Calculated properties

dissociation of adsorbed HCHO into HCO* and H* on Ru(0001) carrying 0.6 p-cymene per nm², 1.59 nm² cell, cymene: p-cymene | rev-vdW-DF2 (remark: this method missed its lab check on clean surfaces' barriers; the clean surface's cell may differ in width) | ΔEa,app (covered − clean), with gas-phase reference states: -0.07 eV
rutile GeO2 (P42/mnm) with Cl on 1.04% of the O sites (7.5×10²⁰ cm⁻³), periodic array of neutral dopants, at the undoped r2SCAN lattice, no spin-orbit coupling | LAK on r2SCAN geometries (remark: the same calculation in HSE06 missed its lab check) | calculated doped-minus-undoped band gap difference using the host-like band edges: -0.005 eV
gaseous Ru(CO)4(NCMe), name: (acetonitrile)tetracarbonylruthenium | ωB97M-V//ωB97X-D3(BJ) (remark: not checked against measurements; the ion may have a lower form) | adiabatic electron affinity (optimised anion fragmented but still loosely held together): 1.30 eV
4H polytype of SiC (P6₃mc) in which beryllium occupies 1.56% of the carbon sites (7.6×10²⁰ dopants per cm³), periodic neutral impurity centers of 3m symmetry, pseudo-cubic site with a first shell of 4 Si, pristine r2SCAN lattice vectors, non-SOC calculation | DFT-r2SCAN (remark: not checked against measurements; another form is close in energy, and other methods may prefer it) | host-core-aligned shift of the conduction band minimum (CBM) with doping: 0.067 eV | spectral weight retained by the conduction band edge: 97 % | Be share of the CB edge: 0.7 % | CB edge exchange splitting (minority spin minus majority spin): 0.028 eV
β-phase Si3N4(0001) with 6.0 Si-H and 6.0 NH per square nanometre, etch step (*N)2(*NH)SiH + HCl(g) → (*N)2(*NH)SiCl + H2(g) (HCl replacing H), 1.50 nm² surface cell | HSE06-D3(BJ)//r2SCAN+rVV10 (remark: r2SCAN+rVV10 missed its lab check on barriers) | activation energy from the adsorbed state: 1.51 eV | ΔE‡ measured from the separated reactants: 1.15 eV | activation energy of the reverse reaction starting from the adsorbed products: 2.18 eV
the gas-phase dissociative electron attachment e⁻ + BMe2(OCH2CF3) → BMe(OCH2CF3)⁻ + CH3 | CCSD(T)//ωB97X-D3(BJ) (remark: not checked against measurements) | thermodynamic threshold energy at 0 K: 3.79 eV
NbSi2 (space group P6_222), freestanding NW (wire axis ∥ [2-1-10], D = 1.18 nm), longitudinal transport at 300 K, one 36-atom Nb12Si24 unit per period | RPBE on rescaled r2SCAN geometries (remark: not checked against measurements; partly reconstructed from the ideal cut; functionals differ widely on its moments; its moments gain little, and may vanish with more k-points) | ballistic conductance for a Fermi level shift of -0.2 eV: 2.46 G₀ | ballistic conductance for a Fermi level shift of -0.1 eV: 2.02 G₀ | ballistic conductance for a Fermi level shift of +0.1 eV: 2.63 G₀ | ballistic conductance for a Fermi level shift of +0.2 eV: 2.20 G₀
bare m-HfO2(-111), reaction Si2Cl6 → SiCl3* + SiCl3* (dissociative adsorption; SiCl3 = trichlorosilyl), 1.31 nm² supercell | HSE06-D3(BJ)//r2SCAN+rVV10 (remark: not checked against measurements) | E(product) − E(separated reactants): -0.41 eV | ΔEr (separated reactants → product) at the best site found: -3.39 eV
the reaction Co(iPr-amd)2* → Co(CH3CH(CH3)NC(CH3)NC(CH3)CH3)(iPr-amd)* + H* on Co/Si-terminated CoSi(100) precovered with 0.6 iPr-amd per nm², 1.56 nm² cell, iPr-amd: N,N'-diisopropylacetamidinate | RPBE//rev-vdW-DF2 (remark: DFT didn't follow the whole path; may be bound too weakly, as this method favours another spin) | transition-state energy referenced to the vapour-phase reactant: 3.72 eV | ΔEa,app (covered − clean), with gas-phase reference states: 3.13 eV
monoclinic ZrO2 (space group P21/c), Nb on Zr's site next to interstitial O, charge -2, spin 1/2, about C1 symmetry, nucleus: Zr with 8 O at 2.08 to 2.52 Å, 3.39 Å from the atom with the most spin | DFT-HSE06 (remark: hardly checked against measurements for such a metal; the isotropic part is numerically unsure by about 3 MHz; the isotropic part lacks core polarization) | A(⁹¹Zr) principal value (smallest in magnitude): -11.2 MHz | intermediate-magnitude principal value of the ⁹¹Zr hyperfine tensor: -12.6 MHz | zirconium-91 principal hyperfine coupling (largest in magnitude): -12.8 MHz
isolated Pd atom adsorbed on diamond(111) capped by a full monolayer of H, one per top C atom | HSE06//r2SCAN+rVV10 (remark: the same calculation in r2SCAN+rVV10 missed its lab check on barriers) | adatom migration barrier for hopping in the most favourable direction: 0.033 eV
Nb2N (space group P-31m), palladium replacing nitrogen, lowest-energy inequivalent site | RPBE on r2SCAN geometries (remark: not checked against measurements) | solution energy of Pd relative to bulk Pd and N2: 6.46 eV
reaction Si2H6* + Cl* → SiH3SiH2* + HCl* on Ni-terminated δ-Ni2Si(100) (axes b < a < c) precovered with 5.7 Cl per nm², surface cell area 1.05 nm² | harmonic transition-state theory on r2SCAN+rVV10//rev-vdW-DF2 (remark: the same calculation in rev-vdW-DF2 missed its lab check on clean surfaces' barriers; an adsorbed state may be short-lived; the layer rearranges into a higher form than its reference, and a lower one may exist; an adsorbate has partly split) | log10 of the site-normalized backward rate constant in s⁻¹ at unit coverages, 300 °C: -1.8
Si, defect pair of a substitutional antimony impurity and a native silicon interstitial, total magnetic moment 1 μB for q = +2 and 0 μB for q = +1 | DD-r2SCAN (remark: it has rearranged away from the named sites; the pair isn't bound at some charges; from an extrapolated curve; such barriers missed their lab check, and real ones can be far lower) | hole capture barrier Eb (classical, CCD, initial charge state q = +1): 0.01 eV
alpha-Al2O3, defect pair of lanthanum replacing aluminum and an oxygen vacancy, total magnetic moment 1 μB for q = -1 and 0 μB for q = -2 | DFT-r2SCAN (remark: the spin is unsure; a lower electronic state was found; one charge would lose its carrier to a band; such barriers missed their lab check, and real ones can be far lower) | classical thermal barrier for electron capture from the 1D configuration-coordinate model, starting charge state -1: 0.34 eV | ΔEb for e⁻ capture (Marcus), initial charge state -1: 0.33 eV
ordered Mg0.5Zn0.5Se (space group P-4m2), platinum replacing magnesium, ordered alloy | DFT-HSE06 | ZPL (h⁺ capture at q = -1): 1.91 eV | relaxation energy for hole capture in charge state -1: 0.84 eV | average phonon energy for hole capture in charge state -1: 16 meV | lower bound to the Huang-Rhys S factor for hole capture at a centre in charge state -1: 52.7 | classical hole capture barrier (q = -1): 0.34 eV | peak photon energy emitted if hole capture by the -1 charge state is radiative: 1.07 eV
single Sn atom adsorbed on monolayer 1T-SnS2 | transition-state theory on HSE06//r2SCAN+rVV10 with r2SCAN+rVV10's prefactor (remark: the same calculation in r2SCAN+rVV10 missed its lab check on barriers; the program warned about an electronic state; may depend on the cell and k-mesh) | single-path hopping rate in the most favorable direction at 25 °C: 2.3e+08 s⁻¹ | single-path hopping rate in the most favorable direction at 100 °C: 1.6e+09 s⁻¹ | single-path hopping rate in the most favorable direction at 250 °C: 1.4e+10 s⁻¹ | single-path hopping rate in the most favorable direction at 400 °C: 4.5e+10 s⁻¹
a shorted capacitor of polar (Pca21) HfO2 (001) between Mo(110) electrodes, 8 cation planes thick, bcc Mo strained to fit the film, abrupt single-domain model, polarization counted from cubic fluorite, with 1/2 O added and 1/2 H added for each outermost cation at its top interface, at the bottom electrode | PBEsol on r2SCAN+rVV10 geometries (remark: the same calculation in r2SCAN+rVV10 missed its lab check; includes any change in the interface's bonding) | change in electron Schottky barrier height on polarization reversal (P away from minus toward the electrode): -0.49 eV
β-Ga2O3 (space group C2/m), defect pair of nitrogen replacing oxygen and silicon replacing gallium, charge 0, at a 4-fold site of O and a 4-fold site of Ga, Cs symmetry, local vibrational mode: the 3rd highest of 4 | DFT-r2SCAN (remark: may lie within the host's longitudinal optical band) | fraction of the mode's kinetic energy on one O atom 1.67 Å from the defect Si atom: 0.49 | fraction of the mode's kinetic energy localized on the defect's Si atom: 0.21 | fraction of the mode's kinetic energy localized on the defect's N atom: 0.06
amorphous indium-gallium oxide (1:1 In:Ga), O atom (bonded to 2 In and 1 Ga; 3.41 Å from the defect) at interstitial H (charge -1; as a hydroxyl; nearest metals Ga at 2.3 Å, Ga at 2.6 Å, In at 2.6 Å, Ga at 2.7 Å and In at 2.7 Å) | LAK on r2SCAN geometries (remark: such values missed their lab check; a learned potential made the glass; metals trap two of the electrons, and in HSE06 such forms are almost never as stable as charge +1; includes a lasting rearrangement of the glass) | nuclear quadrupole coupling constant C_Q of ¹⁷O: 2.96 MHz
TiC (space group Fm-3m), palladium in an interstitial position | DFT-r2SCAN (remark: not checked against measurements; it pushes an atom of C off its site) | heat of solution of Pd from bulk palladium: 6.58 eV
AlF3, lattice Al atom given an initial recoil energy, α-AlF3, 6-fold F-coordinated knock-on atom, 176-atom supercell, 0 K, kick direction about 3° from [10-10], 40° from the nearest bond, impact parameter 1.1 Å to the F atom 1.4 Å ahead, a single 81 eV recoil event | r2SCAN molecular dynamics | primary knock-on atom (PKA) kinetic energy Ek at a simulation time of 3.28 fs: 72.31 eV | primary knock-on atom (PKA) kinetic energy Ek at a simulation time of 4.72 fs: 65.56 eV | primary knock-on atom (PKA) kinetic energy Ek at a simulation time of 7.28 fs: 62.15 eV | primary knock-on atom (PKA) kinetic energy Ek at a simulation time of 11.01 fs: 59.45 eV | primary knock-on atom (PKA) kinetic energy Ek at a simulation time of 15.95 fs: 52.77 eV | primary knock-on atom (PKA) kinetic energy Ek at a simulation time of 23.67 fs: 28.39 eV
Pd2Si (space group P-62m), vacancy-mediated titanium diffusion, substituting for Pd, as a complex with a vacant Pd site | optB86b-vdW on r2SCAN geometries | Ti magnetic moment at the saddle point: 0 Bohr magnetons
a free-standing (11-20) film of 7 cation layers cut from hexagonal (P-3m1) La2O3, indexed on a 3.9 × 3.9 × 6.1 Å cell, bare | r2SCAN on r2SCAN+rVV10 geometries (remark: not checked against measurements) | surface energy γ (mean of both faces): 1.13 J m-2 | energy relative to bulk hexagonal (P-3m1) phase: 415.3 meV per cation | magnitude of the vacuum-level step across the film: 0.01 eV
amorphous indium-gallium oxide (2:1 In:Ga), In atom (bonded to 5 O at 2.00 to 2.18 Å) (the lower in coupling of 2 such), sample 8, generated by quenching, no defect introduced | HSE06 on r2SCAN geometries (remark: such values missed their lab check, which had only other elements; a learned potential made the glass) | ¹¹⁵In nuclear quadrupole coupling constant (C_Q): 147 MHz
MgO, copper replacing magnesium, charge +1, spin 1, about Oh symmetry, nucleus: Mg with 6 O at 2.07 to 2.21 Å, 4.24 Å from the atom with the most spin, mean of 6 alike | DFT-HSE06 (remark: the isotropic part lacks core polarization) | ²⁵Mg isotropic hyperfine coupling constant: -0.36 MHz | ²⁵Mg axial hyperfine parameter b (A∥ = a + 2b): -0.19 MHz
BN (space group P6_3/mmc), hexagonal layered structure stretched along [2-1-10], all other stress components relaxed | r2SCAN+rVV10 | transverse strain along [0001] at 15% tensile strain: -1.5 % | transverse strain along [0001] at 17.5% tensile strain: -2.7 % | transverse strain along [0001] at 18.8% tensile strain: -2.3 % | transverse strain along [0001] at 20% tensile strain: -2.9 % | transverse strain along [0001] at 22.5% tensile strain: -4.0 %
the gas-phase dissociative electron attachment e⁻ + CrO2(OH)(OtBu) → CrO2(OH)⁻ + OtBu | r2SCAN-D4//ωB97X-D3(BJ) (remark: not checked against measurements; the double hybrid and the other functionals disagree) | thermodynamic threshold energy at 0 K: 1.21 eV
GaN, molybdenum replacing gallium, charge +1, spin 1, about C3v symmetry, nucleus: Ga with 4 N at 1.93 to 1.99 Å, 3.17 Å from the atom with the most spin, mean of 3 alike | r2SCAN on HSE06 geometries | CQ(⁶⁹Ga): 16.0 MHz | spin-up minus spin-down electron count in the atom's Voronoi cell: 0.012 electrons
ZnInGaO4 (space group R3m), phosphorus replacing oxygen, ordered cell, site: O (nearest neighbors 3 Ga, 1 Zn), charge state: +1, P off-site after relaxation, defect conc.: 1e20 cm^-3, carrier scattering excluded | HSE06 (partly with r2SCAN force constants) + T-matrix and Boltzmann transport (remark: the same calculation in r2SCAN missed its lab check on dopants that give free carriers; the defect's scattering is probably a little low; the real, disordered material conducts heat much less well) | mean defect-induced phonon scattering rate at 0.5 THz: 0.063 ns⁻¹ | mean defect-induced phonon scattering rate at 1 THz: 1.2 ns⁻¹ | mean defect-induced phonon scattering rate at 1.5 THz: 8.8 ns⁻¹
the aqueous cleavage of the Si-P bond of SiH2(OH)-PH2 (a cluster model of phosphorus-doped silicon) by NH2O⁻, 3 further explicit waters, etchant at 1 mol/L, associative path | LC-ωPBE-D3(BJ)/SMD//B3LYP-D4 (remark: this method missed its lab check) | relative Gibbs energy of the pre-reactive complex (25 °C, separated reactants as zero): -16.1 kJ mol⁻¹ | ΔG of TS1 for Si-O bond formation at 25 °C with respect to the separate reactants: 17.3 kJ mol⁻¹ | Gibbs free energy at 25 °C of adduct intermediate Int1 referenced to the infinitely separated reactants: -10.7 kJ mol⁻¹ | ΔG‡(TS2) with respect to the separated reactants for Si–P bond scission at 25 °C: 11.0 kJ mol⁻¹ | second-intermediate free energy referenced to the free reactants (bond broken, entering group bonded to the centre, 25 °C): -8.7 kJ mol⁻¹ | relative Gibbs energy of the third transition state (hydrogen transfer, 25 °C, separated reactants = 0): -8.8 kJ mol⁻¹
H interstitial in amorphous In-Ga-Sn-O (In:Ga:Sn = 4:1:1), 155-atom supercell, sample 6 | HSE06 (relaxed in HSE06) (remark: a learned potential made the glass; not checked against measurements; the RPA puts such levels lower in energy) | thermodynamic transition level (+1/-1) below EC (most favorable site per charge state, only hydride configurations at q = -1): -1.38 eV | thermodynamic (+1/-1) level measured downwards from the conduction band minimum, with the site optimized separately for each charge state: -0.76 eV